Calculated properties

Ge-Si bond breaking by acid hydrolysis (H3O⁺, aqueous) in the GeH(SiH3)(OH)-SiH3 cluster model of SiGe, 3 extra explicit H2O, [etchant] = 1 M, direct route, no adduct
functional: ωB97M-V/SMD//B3LYP-D4
remark: this method missed its lab check; a structure keeps a stray imaginary mode; probably too high, as the hydronium must stay beside the bond; ωB97M-V's barriers for Ge and SiGe are far above those from measured etch rates
effective activation Gibbs energy at 25 °C (maximum rise above the lowest preceding minimum, reactants included): 184.6 kJ/mol
decadic logarithm of the Eyring–Polanyi rate per bond in s⁻¹ at 25 °C with etchant at 1 mol dm⁻³: -19.5
decimal logarithm of the second-order Eyring rate coefficient per bond in dm³ mol⁻¹ s⁻¹ at 25 °C and infinite dilution: -19.5

the aqueous cleavage of the Si-O bond of Si(CH3)F2-OSiH3 (a cluster model of a low-k organosilicate) by OH⁻, 3 further explicit waters, etchant at 1 mol/L, associative path
functional: LC-ωPBE-D3(BJ)/SMD//B3LYP-D4
remark: this method missed its lab check
effective activation Gibbs energy at 25 °C (maximum rise above the lowest preceding minimum, reactants included): 53.8 kJ/mol
decadic logarithm of the Eyring–Polanyi rate per bond in s⁻¹ at 25 °C with etchant at 1 mol dm⁻³: 3.4

aqueous cleavage of the Si-H bond of Si(OH)3-H by F⁻ with NH4⁺, 3 extra explicit H2O, [preassociated etchant] = 1 M, associative mechanism
functional: DLPNO-CCSD(T)/CBS//B3LYP-D4 plus ωB97M-V/SMD solvation
remark: this method missed its lab check
effective activation Gibbs energy at 25 °C (maximum rise above the lowest preceding minimum, reactants included): 80.1 kJ/mol
log10 of the pseudo-first-order Eyring rate constant per bond in s⁻¹ at 25 °C and 1 mol/L preassociated etchant: -1.2

aqueous HF attack on the Sn-O bond joining Sn(OH)3 and OZn(OH)(H2O)2 in a cluster model of an In/Ga/Zn/Sn oxide like IGZO or ITO, plus 3 explicit H2O, etchant conc. 1 M, route beginning with attachment of the incoming group to the metal
functional: PBE0-D3(BJ)/SMD//B3LYP-D4
remark: this method missed its lab check; the metal has fewer neighbors than in many solids, so may react far more easily than its film; the metal may hold too few waters; ωB97M-V's barriers on metals are below measured ones; forms with a further bridge, which can be much lower, were left out
effective activation Gibbs energy at 25 °C (maximum rise above the lowest preceding minimum, reactants included): 58.4 kJ/mol
decadic logarithm of the Eyring–Polanyi rate per bond in s⁻¹ at 25 °C with etchant at 1 mol dm⁻³: 2.6

the aqueous cleavage of the W-O bond of WO2(OH)-OWO2OH (a cluster model of WO3) by NH3, 3 further explicit waters, etchant at 1 mol/L, a path on which the metal first binds the new group
functional: ωB97M-V/SMD//B3LYP-D4
remark: this method missed its lab check; the metal has fewer neighbors than in many solids, so may react far more easily than its film; the metal may hold too few waters; ωB97M-V's barriers on metals are below measured ones; forms with a further bridge, which can be much lower, were left out
effective activation Gibbs energy at 25 °C (maximum rise above the lowest preceding minimum, reactants included): 53.7 kJ/mol
decadic logarithm of the Eyring–Polanyi rate per bond in s⁻¹ at 25 °C with etchant at 1 mol dm⁻³: 3.4

aqueous H2O2/HF oxidation of the edge SiH2-Si bond on an H-terminated Si10 cage representing Si(100), 3 additional explicit water molecules, 1 M preassociated etchant, single-step oxidation
functional: ωB97M-V/C-PCM//B3LYP-D4
remark: this method missed its lab check
effective activation Gibbs energy at 25 °C (maximum rise above the lowest preceding minimum, reactants included): 136.9 kJ/mol
log10 of the pseudo-first-order Eyring rate constant per bond in s⁻¹ at 25 °C and 1 mol/L preassociated etchant: -11.2

the aqueous cleavage of the In-Sb bond of In(OH)2(H2O)-SbH2 (a cluster model of InSb) by water, 3 further explicit waters, in pure water, an alternative to the lowest path found, hydrolysis
functional: ωB97M-V/SMD//B3LYP-D4
remark: this method missed its lab check; rough, as a constrained structure stands in for a saddle; the metal has fewer neighbors than in many solids, so may react far more easily than its film; the metal may hold too few waters; ωB97M-V's barriers on metals are below measured ones
effective activation Gibbs energy at 25 °C (maximum rise above the lowest preceding minimum, reactants included): 129.9 kJ/mol

In–N bond cleavage in InF2(H2O)-NHIn(OH)2(H2O) (a cluster model of InN) by HF together with H3O⁺ in aqueous solution, microsolvated by 3 additional H2O, c(preassociated etchant) = 1 mol/L, entering ligand first adds to the metal center
functional: r2SCAN-D4/SMD//B3LYP-D4
remark: this method missed its lab check; the metal has fewer neighbors than in many solids, so may react far more easily than its film; the metal may hold too few waters; ωB97M-V's barriers on metals are below measured ones; forms with a further bridge, which can be much lower, were left out
effective activation Gibbs energy at 25 °C (maximum rise above the lowest preceding minimum, reactants included): 77.9 kJ/mol
log10 of the pseudo-first-order Eyring rate constant per bond in s⁻¹ at 25 °C and 1 mol/L preassociated etchant: -0.9

Si–N bond scission by NH4⁺/HF2⁻ in water for the Si(NH2)F2-N(SiH3)2 cluster model of silicon nitride, 3 extra explicit H2O, [preassociated etchant] = 1 M, associative mechanism
functional: PBE0-D3(BJ)/SMD//B3LYP-D4
remark: this method missed its lab check; probably overstates the barrier, as another protonated group would leave first; ωB97M-V's Si-N barriers are far below those from measured etch rates
effective activation Gibbs energy at 25 °C (maximum rise above the lowest preceding minimum, reactants included): 39.2 kJ/mol
log10 of the pseudo-first-order Eyring rate constant per bond in s⁻¹ at 25 °C and 1 mol/L preassociated etchant: 5.9

wet-etch step in which OH⁻(aq) breaks the Si-Si bond of SiF3-Si(GeH3)3 (cluster model of SiGe), 1 M etchant, 3 more waters treated explicitly, associative channel, distinct from the lowest-lying path found
functional: LC-ωPBE-D3(BJ)/SMD//B3LYP-D4
remark: this method missed its lab check
effective activation Gibbs energy at 25 °C (maximum rise above the lowest preceding minimum, reactants included): 67.4 kJ/mol

aqueous cleavage of the Si-O bond of Si(OH)3-OH by water (helped by H2PO4⁻), explicit solvation by 3 further H2O, 1 mol dm⁻³ etchant, by an associative mechanism
functional: PBE0-D3(BJ)/SMD//B3LYP-D4
remark: this method missed its lab check
effective activation Gibbs energy at 25 °C (maximum rise above the lowest preceding minimum, reactants included): 62.7 kJ/mol
decadic logarithm of the Eyring–Polanyi rate per bond in s⁻¹ at 25 °C with etchant at 1 mol dm⁻³: 1.8

the aqueous cleavage of the Ge-O bond of Ge(OH)3-OSiH3 (a cluster model of SiGe's oxide) by OH⁻, 6 further explicit waters, etchant at 1 mol/L, an alternative to the lowest path found, associative path
functional: r2SCAN-D4/SMD//B3LYP-D4
remark: this method missed its lab check
effective activation Gibbs energy at 25 °C (maximum rise above the lowest preceding minimum, reactants included): 29.8 kJ/mol

Si-Ge bond oxidation in an aqueous medium with H2SO5 as the oxidizing agent (SiGe represented by a Si(OH)3-GeH3 cluster), stepwise oxidation mechanism, with 3 additional explicit waters, etchant as a preformed complex at 1 M
functional: r2SCAN-D4/SMD//B3LYP-D4
remark: this method missed its lab check; ωB97M-V's barriers for Ge and SiGe are far above those from measured etch rates
effective activation Gibbs energy at 25 °C (maximum rise above the lowest preceding minimum, reactants included): 58.6 kJ/mol
log10 of the pseudo-first-order Eyring rate constant per bond in s⁻¹ at 25 °C and 1 mol/L preassociated etchant: 2.5

aqueous-phase hydrolysis of the Si-O linkage by water in the Si(OH)2F-OSi(OH)3 cluster representing SiO2, no explicit water beyond the model, etchant concentration 1 mol·L⁻¹, associative mechanism
functional: r2SCAN-D4/SMD//B3LYP-D4
remark: this method missed its lab check
effective activation Gibbs energy at 25 °C (maximum rise above the lowest preceding minimum, reactants included): 121.7 kJ/mol
log10 of the pseudo-first-order Eyring rate constant per bond in s⁻¹ at 25 °C in pure water: -8.5

Si–Si oxidation by HO2⁻(aq) in silicon modeled as the SiH2(SiH3)-SiH3 cluster, no further explicit waters, etchant at 1 mol/L, an alternative to the lowest path found, multistep oxidation
functional: ωB97M-V/SMD//B3LYP-D4
remark: this method missed its lab check; rough, as a constrained structure stands in for a saddle; with so few waters the barrier may be far off
effective activation Gibbs energy at 25 °C (maximum rise above the lowest preceding minimum, reactants included): 32.3 kJ/mol

Ge-Si bond breaking by acid hydrolysis (H3O⁺, aqueous) in the Ge(SiH3)3-SiH3 cluster model of SiGe, adduct-free direct alternative to the lowest reaction path identified, at 1 M etchant with 3 more explicit waters
functional: r2SCAN-D4/SMD//B3LYP-D4
remark: this method missed its lab check; ωB97M-V's barriers for Ge and SiGe are far above those from measured etch rates
effective activation Gibbs energy at 25 °C (maximum rise above the lowest preceding minimum, reactants included): 203.4 kJ/mol